Calculated properties

A (110) slab of Ga3AsN2 in Cmc21, no. 36 (10.3 Å thick layer) was studied in DFT (LDA), where its surface energy equals 1.05 J/m2.

A (100) slab of SnPb4S4Se in I4mm, no. 107 (4.3 Å thick layer) was studied in DFT-PBE, where its mean distance to the nearest neighbour equals 2.742 Å, its distance between the film's outermost nuclei equals 2.442 Å and its shortest distance between two atoms equals 2.683 Å.

ordered Ta0.5Nb0.5N in P-6m2, no. 187 was studied in DFT-PBE, where its lowest optical phonon at the zone centre (negative if imaginary) equals 141.3 cm⁻¹.

Within MACE-MPA-0 (machine-learned potential), a neutral H interstitial in rhombohedral graphite (C) in R-3m (under -0.75% of biaxial strain in the (0001) plane, 32-atom cell, from the pure elements) (remark: doubtful: it includes the strain energy of another functional's geometry) is found to have a formation energy of 0.67 eV.